{"compound": "reaction [PtCl₃(H₂O)]⁻(aq) ⇌ [PtCl₃(OH)]²⁻(aq) + H⁺(aq)", "method": "r²SCAN-D4/SMD//B3LYP-D4 with 12 explicit outer waters", "remark": "the same calculation in ωB97M-V/SMD missed its lab check; the method's mean absolute error on like measurements is 2.6 log units", "acid dissociation exponent at 25 °C": 7.5}
{"compound": "solution-phase equilibrium [HfCl(OH)(H₂O)₆]²⁺ ⇌ [HfCl(OH)₂(H₂O)₄]⁺ + H⁺ + H₂O (solvent: water)", "method": "PBE0-D3(BJ)/SMD//B3LYP-D4 with 12 explicit outer waters", "remark": "the same calculation in ωB97M-V/SMD missed its lab check; the method's mean absolute error on like measurements is 2.2 log units", "acid dissociation exponent at 25 °C": -2.3}
{"compound": "the aqueous equilibrium [VO(OH)3] ⇌ [VO2(OH)2]⁻ + H⁺", "method": "DLPNO-CCSD(T)/CBS//B3LYP-D4 plus ωB97M-V/SMD solvation with no outer waters and a literature proton hydration energy", "remark": "the same calculation in ωB97M-V/SMD missed its lab check; the method's mean absolute error on like measurements is 4.4 log units; a large T1 diagnostic", "acid dissociation exponent at 25 °C": 0.1}
{"compound": "the aqueous equilibrium [Cu(NH2OH)(H2O)3]⁺ ⇌ [Cu(NH2OH)(OH)] + 2 H2O + H⁺", "system": "ligand, in any protonation state: hydroxylamine", "method": "r²SCAN-D4/SMD//B3LYP-D4 with no outer waters and a literature proton hydration energy", "remark": "the same calculation in ωB97M-V/SMD missed its lab check; the method's mean absolute error on like measurements is 4.0 log units", "acid dissociation exponent at 25 °C": 5.8}
{"compound": "dissociation step [FeF₂(H₂O)₄]⁺ = [FeF₂(OH)(H₂O)₃] + H⁺ (aqueous)", "method": "PBE0-D3(BJ)/SMD//B3LYP-D4 with no outer waters and a literature proton hydration energy", "remark": "the same calculation in ωB97M-V/SMD missed its lab check; the method's mean absolute error on like measurements is 4.1 log units", "acid dissociation exponent at 25 °C": 4.1}
{"compound": "HNO₃(aq) ⇌ H⁺(aq) + NO₃⁻(aq)", "system": "ligand, in any protonation state: nitrate", "method": "r²SCAN-D4/SMD//B3LYP-D4 with 12 explicit outer waters", "remark": "the method's mean absolute error on like measurements is 2.0 log units; a structure keeps a stray imaginary mode; a species often fell apart among outer waters", "acid dissociation exponent at 25 °C": -3.3}
{"compound": "reaction [CrF₄(H₂O)₂]⁻(aq) ⇌ [CrF₄(OH)(H₂O)]²⁻(aq) + H⁺(aq)", "method": "PBE0-D3(BJ)/SMD//B3LYP-D4 with 12 explicit outer waters", "remark": "the same calculation in ωB97M-V/SMD missed its lab check; the method's mean absolute error on like measurements is 2.2 log units", "acid dissociation exponent at 25 °C": 9.1}
{"compound": "solution-phase equilibrium [Zn(NH₃)₂(H₂O)₄]²⁺ ⇌ [Zn(NH₃)₂(OH)(H₂O)₂]⁺ + H⁺ + H₂O (solvent: water)", "method": "DLPNO-CCSD(T)/CBS//B3LYP-D4 plus ωB97M-V/SMD solvation with no outer waters and a literature proton hydration energy", "remark": "the same calculation in ωB97M-V/SMD missed its lab check; the method's mean absolute error on like measurements is 4.4 log units", "acid dissociation exponent at 25 °C": 5.4}
{"compound": "acid dissociation [Ga(OH)₂(H₂O)₄]⁺(aq) ⇌ [Ga(OH)₃(H₂O)₂](aq) + H₂O + H⁺(aq)", "method": "ωB97M-V/SMD//B3LYP-D4 with no outer waters and a literature proton hydration energy", "remark": "this method missed its lab check; the method's mean absolute error on like measurements is 4.1 log units", "acid dissociation exponent at 25 °C": -0.5, "standard molar Gibbs energy of reaction at 25 °C [kJ mol⁻¹]": -2.6}
{"compound": "the aqueous equilibrium [Ag(HSO4)(H2O)3] ⇌ [Ag(SO4)(H2O)3]⁻ + H⁺", "system": "ligand, in any protonation state: sulfate", "method": "DLPNO-CCSD(T)/CBS//B3LYP-D4 plus ωB97M-V/SMD solvation with no outer waters and a literature proton hydration energy", "remark": "the same calculation in ωB97M-V/SMD missed its lab check; the method's mean absolute error on like measurements is 4.4 log units; a structure keeps a stray imaginary mode", "acid dissociation exponent at 25 °C": 2.8}
{"compound": "aqueous equilibrium C10H18N2O8²⁺ ⇌ C10H17N2O8⁺ + H⁺", "system": "ligand, in any protonation state: ethylenediaminetetraacetate", "method": "r²SCAN-D4/SMD//B3LYP-D4 with no outer waters and a literature proton hydration energy", "remark": "the same calculation in ωB97M-V/SMD missed its lab check; the method's mean absolute error on like measurements is 3.4 log units", "acid dissociation exponent at 25 °C": -4.0}
{"compound": "C₆H₅N₃(aq) ⇌ H⁺(aq) + C₆H₄N₃⁻(aq)", "system": "ligand, in any protonation state: benzotriazole", "method": "ωB97M-V/SMD//B3LYP-D4 with 12 explicit outer waters plus a DLPNO-CCSD(T) correction found without them", "remark": "the method's mean absolute error on like measurements is 1.0 log units", "acid dissociation exponent at 25 °C": 7.6}
{"compound": "acid dissociation [Si(C₆H₅O₂)₂(OH)₂] ⇌ [Si(C₆H₄O₂)₂(OH)]⁻ + H₂O + H⁺ in aqueous solution", "system": "ligand, in any protonation state: catecholate", "method": "PBE0-D3(BJ)/SMD//B3LYP-D4 with no outer waters and a literature proton hydration energy", "remark": "the same calculation in ωB97M-V/SMD missed its lab check; the method's mean absolute error on like measurements is 4.1 log units", "acid dissociation exponent at 25 °C": -2.2}
{"compound": "reaction [WF₆(OH)]⁻(aq) ⇌ [WOF₆]²⁻(aq) + H⁺(aq)", "method": "r²SCAN-D4/SMD//B3LYP-D4 with no outer waters and a literature proton hydration energy", "remark": "the same calculation in ωB97M-V/SMD missed its lab check; the method's mean absolute error on like measurements is 4.0 log units", "acid dissociation exponent at 25 °C": -4.3}
{"compound": "the aqueous equilibrium C6H14NO4⁺ ⇌ C6H13NO4 + H⁺", "system": "ligand, in any protonation state: bicinate", "method": "LC-ωPBE-D3(BJ)/SMD//B3LYP-D4 with no outer waters and a literature proton hydration energy", "remark": "the same calculation in ωB97M-V/SMD missed its lab check; the method's mean absolute error on like measurements is 3.8 log units", "acid dissociation exponent at 25 °C": 1.6}
{"compound": "the aqueous equilibrium [ZnF(H2O)5]⁺ ⇌ [ZnF(OH)(H2O)3] + H2O + H⁺", "method": "ωB97M-V/SMD//B3LYP-D4 with 12 explicit outer waters plus a DLPNO-CCSD(T) correction found without them", "remark": "the same calculation in ωB97M-V/SMD missed its lab check; the method's mean absolute error on like measurements is 1.9 log units", "acid dissociation exponent at 25 °C": 8.4}
{"compound": "[Cu(CH₂N₅)(H₂O)] = [Cu(CH₂N₅)(OH)]⁻ + H⁺ in aqueous solution", "system": "ligand, in any protonation state: 5-aminotetrazolate", "method": "PBE0-D3(BJ)/SMD//B3LYP-D4 with no outer waters and a literature proton hydration energy", "remark": "the same calculation in ωB97M-V/SMD missed its lab check; the method's mean absolute error on like measurements is 4.1 log units", "acid dissociation exponent at 25 °C": 9.3}
{"compound": "[HfF(OH)₃(H₂O)₃] = [HfF(OH)₄(H₂O)₂]⁻ + H⁺ in aqueous solution", "method": "ωB97M-V/SMD//B3LYP-D4 with 12 explicit outer waters", "remark": "this method missed its lab check; the method's mean absolute error on like measurements is 1.6 log units", "acid dissociation exponent at 25 °C": 9.0, "standard molar Gibbs energy of reaction at 25 °C [kJ mol⁻¹]": 51.1}
{"compound": "C₂HF₃O₂(aq) ⇌ H⁺(aq) + C₂F₃O₂⁻(aq)", "system": "ligand, in any protonation state: trifluoroacetate", "method": "PBE0-D3(BJ)/SMD//B3LYP-D4 with 12 explicit outer waters", "remark": "the method's mean absolute error on like measurements is 1.6 log units; a species often fell apart among outer waters", "acid dissociation exponent at 25 °C": -1.7}
{"compound": "the aqueous equilibrium [GaF2(H2O)4]⁺ ⇌ [GaF2(OH)(H2O)3] + H⁺", "method": "ωB97M-V/SMD//B3LYP-D4 with 12 explicit outer waters plus a DLPNO-CCSD(T) correction found without them", "remark": "the same calculation in ωB97M-V/SMD missed its lab check; the method's mean absolute error on like measurements is 1.9 log units", "acid dissociation exponent at 25 °C": 6.5}
{"compound": "C₂H₈O₇P₂(aq) ⇌ H⁺(aq) + C₂H₇O₇P₂⁻(aq)", "system": "ligand, in any protonation state: 1-hydroxyethane-1,1-diphosphonate", "method": "LC-ωPBE-D3(BJ)/SMD//B3LYP-D4 with no outer waters and a literature proton hydration energy", "remark": "the same calculation in ωB97M-V/SMD missed its lab check; the method's mean absolute error on like measurements is 3.8 log units", "acid dissociation exponent at 25 °C": -1.4}
{"compound": "dissociation step [Ni(C₃H₃O₄)(H₂O)₄]⁺ = [Ni(C₃H₂O₄)(H₂O)₄] + H⁺ (aqueous)", "system": "ligand, in any protonation state: malonate", "method": "ωB97M-V/SMD//B3LYP-D4 with 12 explicit outer waters", "remark": "this method missed its lab check; the method's mean absolute error on like measurements is 1.6 log units", "acid dissociation exponent at 25 °C": 3.3, "standard molar Gibbs energy of reaction at 25 °C [kJ mol⁻¹]": 18.6}
{"compound": "aqueous equilibrium C6H11N3O2²⁺ ⇌ C6H10N3O2⁺ + H⁺", "system": "ligand, in any protonation state: L-histidinate", "method": "PBE0-D3(BJ)/SMD//B3LYP-D4 with 12 explicit outer waters", "remark": "the method's mean absolute error on like measurements is 1.6 log units", "acid dissociation exponent at 25 °C": 0.6}
{"compound": "acid dissociation [Ru(C₄H₄O₆)(H₂O)₄]⁺(aq) ⇌ [Ru(C₄H₃O₆)(H₂O)₃](aq) + H₂O + H⁺(aq)", "system": "ligand, in any protonation state: L-tartrate", "method": "LC-ωPBE-D3(BJ)/SMD//B3LYP-D4 with no outer waters and a literature proton hydration energy", "remark": "the same calculation in ωB97M-V/SMD missed its lab check; the method's mean absolute error on like measurements is 4.1 log units", "acid dissociation exponent at 25 °C": -2.1}
{"compound": "aqueous-phase deprotonation reaction [Ru(OH)(H₂O)₅]²⁺ → [Ru(OH)₂(H₂O)₄]⁺ + H⁺", "method": "ωB97M-V/SMD//B3LYP-D4 with no outer waters and a literature proton hydration energy", "remark": "this method missed its lab check; the method's mean absolute error on like measurements is 4.1 log units", "acid dissociation exponent at 25 °C": -1.4, "standard molar Gibbs energy of reaction at 25 °C [kJ mol⁻¹]": -7.9}
{"compound": "the aqueous equilibrium [Ni(C2H8N2)(H2O)4]²⁺ ⇌ [Ni(C2H8N2)(OH)(H2O)3]⁺ + H⁺", "system": "ligand, in any protonation state: ethylenediamine", "method": "LC-ωPBE-D3(BJ)/SMD//B3LYP-D4 with no outer waters and a literature proton hydration energy", "remark": "the same calculation in ωB97M-V/SMD missed its lab check; the method's mean absolute error on like measurements is 4.1 log units", "acid dissociation exponent at 25 °C": 14.2}
{"compound": "solution-phase equilibrium [Zn(C₃H₄N₂)(H₂O)₅]²⁺ ⇌ [Zn(C₃H₄N₂)(OH)(H₂O)₃]⁺ + H⁺ + H₂O (solvent: water)", "system": "ligand, in any protonation state: pyrazole", "method": "ωB97M-V/SMD//B3LYP-D4 with 12 explicit outer waters plus a DLPNO-CCSD(T) correction found without them", "remark": "the same calculation in ωB97M-V/SMD missed its lab check; the method's mean absolute error on like measurements is 1.9 log units", "acid dissociation exponent at 25 °C": 7.0}
{"compound": "the aqueous equilibrium [Si(C6H6O7)(OH)3]⁻ ⇌ [Si(C6H5O7)(OH)3]²⁻ + H⁺", "system": "ligand, in any protonation state: citrate", "method": "ωB97M-V/C-PCM//B3LYP-D4 with no outer waters and a literature proton hydration energy", "remark": "the same calculation in ωB97M-V/SMD missed its lab check", "acid dissociation exponent at 25 °C": 6.8}
{"compound": "dissociation step [NiCl(H₂O)₅]⁺ = [NiCl(OH)(H₂O)₄] + H⁺ (aqueous)", "method": "LC-ωPBE-D3(BJ)/SMD//B3LYP-D4 with no outer waters and a literature proton hydration energy", "remark": "the same calculation in ωB97M-V/SMD missed its lab check; the method's mean absolute error on like measurements is 4.1 log units", "acid dissociation exponent at 25 °C": 13.9}
{"compound": "[SnCl₂(OH)₂(H₂O)₂] = [SnCl₂(OH)₃(H₂O)]⁻ + H⁺ in aqueous solution", "method": "PBE0-D3(BJ)/SMD//B3LYP-D4 with no outer waters and a literature proton hydration energy", "remark": "the same calculation in ωB97M-V/SMD missed its lab check; the method's mean absolute error on like measurements is 4.1 log units", "acid dissociation exponent at 25 °C": 2.9}
{"compound": "aqueous-phase deprotonation reaction [Fe(C₃H₄N₂)(H₂O)₅]²⁺ → [Fe(C₃H₄N₂)(OH)(H₂O)₄]⁺ + H⁺", "system": "ligand, in any protonation state: imidazole", "method": "PBE0-D3(BJ)/SMD//B3LYP-D4 with no outer waters and a literature proton hydration energy", "remark": "the same calculation in ωB97M-V/SMD missed its lab check; the method's mean absolute error on like measurements is 4.1 log units", "acid dissociation exponent at 25 °C": 11.1}
{"compound": "dissociation step [La(OH)₂(H₂O)₆]⁺ = [La(OH)₃(H₂O)₅] + H⁺ (aqueous)", "method": "PBE0-D3(BJ)/SMD//B3LYP-D4 with 12 explicit outer waters", "remark": "the same calculation in ωB97M-V/SMD missed its lab check; the method's mean absolute error on like measurements is 2.2 log units", "acid dissociation exponent at 25 °C": 10.8}